First-principles data

MACE-MPA-0 (machine-learned potential) run on ordered Zr0.5Ti0.5Se2 [#115] finished: formation energy per atom = -0.89 eV per atom